DFT results

r²SCANh+SOC gives In2SnI4 (space group C2/m) (at 2 GPa) a calculated band gap of 0.93 eV.

PET-OMAD-S (machine-learned potential) predicts that In2AlSbAs2 (space group Cm) has a shear modulus (Hill average) of 25.19 GPa, a Young's modulus (Hill average) of 65.19 GPa, a Poisson's ratio (Hill average) of 0.294, a Vickers hardness (empirical estimate) of 3.804 GPa, a longitudinal speed of sound in a polycrystal of 4.082 km/s and a transverse speed of sound in a polycrystal of 2.205 km/s.

SevenNet-l3i5 (machine-learned potential) predicts that Pt2NiAl3 (space group R3m) (+0.5% biaxial strain in the (11-20) plane) has a volume of 17.0 Å³/atom.

rev-vdW-DF2 predicts that Sr2TeBr2 (space group R-3m) (+1.5% uniaxial strain along [0001]) has a lowest optical phonon at the zone centre (negative if imaginary) of 54.41 cm⁻¹.